amorphous Si₃₆N₂₂C₂₈H₅₄ (SiCN:H, [H] = 39 at.%), reaction Si-N + HCl → Si-Cl + H-N of one molecule with one Si-N bond, lowest found in a search over such bonds
functional: r²SCAN on r²SCAN+rVV10 geometries
remark: the same calculation in r2SCAN+rVV10 missed its lab check on reaction energies; the glass is a bond-switching model
energy of reaction from the separated gas molecule and glass, negative when energetically favored: -1.47 eV

loss of one Cl atom from adsorbed AlCl₂F to the Al/Co-terminated CoAl(110) surface, leaving AlClF* and Cl*
functional: rev-vdW-DF2
remark: this method puts whole depositions too far uphill
surface reaction energy ΔE, each adsorbate in its own cell: -0.27 eV